Relaxed structures from a DFT study of BCl3 adsorbed on bare InAs(110)

They can include metastable forms and reference structures, such as a clean host or a free molecule. Learned potentials proposed many of the starting structures, and made any amorphous part.

A slab (As30BCl3In30), relaxed in r2SCAN+rVV10 with the first 24 atoms held:
64
Lattice="12.9027 0 0 0 12.1648 0 0 0 30" pbc="T T F"
As 2.15 1.718 5.001
As 6.451 1.719 5
As 10.752 1.718 5.001
As 2.151 7.801 5
As 6.451 7.801 5
As 10.752 7.801 5
In 0 0.429 5.724
In 4.301 0.43 5.723
In 8.601 0.43 5.723
In 0 6.512 5.723
In 4.301 6.512 5.723
In 8.602 6.512 5.723
In 2.15 3.001 7.326
In 6.451 3 7.326
In 10.753 3.001 7.326
In 2.151 9.083 7.326
In 6.451 9.083 7.326
In 10.752 9.083 7.326
As 0 4.536 7.421
As 4.301 4.535 7.42
As 8.602 4.535 7.42
As 0 10.617 7.421
As 4.301 10.618 7.421
As 8.602 10.618 7.421
As 6.452 1.49 9.515
In 4.289 6.121 9.536
In 8.614 6.12 9.536
As 2.135 1.531 9.565
As 10.769 1.532 9.566
In 0 6.081 9.572
As 2.139 7.653 9.574
As 6.452 7.659 9.576
As 10.764 7.653 9.574
In 0.001 12.116 9.593
In 4.275 12.142 9.575
In 8.629 12.142 9.574
In 6.453 3.102 11.59
As 4.281 4.558 11.632
As 8.624 4.559 11.634
As 0.001 4.538 11.717
As 0.001 10.556 11.744
As 4.302 10.615 11.741
As 8.601 10.616 11.74
In 2.152 3.009 11.78
In 10.753 3.009 11.78
In 2.174 9.021 11.875
In 10.731 9.024 11.873
In 6.452 9.053 11.863
In 0.001 0.403 13.388
In 4.146 0.414 13.434
In 8.758 0.415 13.434
In 4.378 6.333 13.545
In 8.531 6.341 13.541
In 0.001 6.485 13.467
As 6.452 1.646 13.812
As 2.087 1.776 14.155
As 10.817 1.776 14.154
As 2.2 7.696 14.173
As 10.708 7.701 14.172
As 6.453 7.786 14.159
B 6.454 3.024 15.431
Cl 4.899 4.105 15.354
Cl 8.005 4.104 15.351
Cl 6.452 2.089 16.978

A slab (As30BCl3In30), relaxed in r2SCAN+rVV10 with the first 24 atoms held:
64
Lattice="12.9027 0 0 0 12.1648 0 0 0 30" pbc="T T F"
As 2.15 1.718 5.001
As 6.451 1.719 5
As 10.752 1.718 5.001
As 2.151 7.801 5
As 6.451 7.801 5
As 10.752 7.801 5
In 0 0.429 5.724
In 4.301 0.43 5.723
In 8.601 0.43 5.723
In 0 6.512 5.723
In 4.301 6.512 5.723
In 8.602 6.512 5.723
In 2.15 3.001 7.326
In 6.451 3 7.326
In 10.753 3.001 7.326
In 2.151 9.083 7.326
In 6.451 9.083 7.326
In 10.752 9.083 7.326
As 0 4.536 7.421
As 4.301 4.535 7.42
As 8.602 4.535 7.42
As 0 10.617 7.421
As 4.301 10.618 7.421
As 8.602 10.618 7.421
As 2.152 1.542 9.562
As 6.45 1.542 9.562
As 10.753 1.539 9.552
In 0.004 6.09 9.556
In 4.301 6.08 9.565
In 8.598 6.089 9.555
As 2.154 7.639 9.566
As 6.448 7.638 9.566
As 10.752 7.636 9.568
In 0.002 12.155 9.569
In 4.301 12.156 9.567
In 8.601 12.155 9.569
As 0.013 4.526 11.681
As 4.301 4.537 11.71
As 8.589 4.526 11.68
As 4.301 10.617 11.717
As 8.609 10.624 11.721
As 12.896 10.624 11.722
In 2.158 2.991 11.798
In 6.444 2.992 11.798
In 10.752 3.02 11.76
In 2.145 9.091 11.805
In 6.458 9.091 11.805
In 10.752 9.079 11.815
In 4.301 0.43 13.414
In 8.611 0.438 13.422
In 12.893 0.439 13.422
In 0.008 6.488 13.384
In 4.301 6.518 13.404
In 8.595 6.488 13.384
As 2.151 1.723 14.133
As 6.45 1.723 14.132
As 10.752 1.778 14.087
As 10.753 7.748 14.116
As 2.142 7.794 14.126
As 6.461 7.794 14.125
Cl 9.23 10.689 15.976
Cl 12.26 10.696 15.99
B 10.741 11.361 16.558
Cl 10.732 0.44 17.757
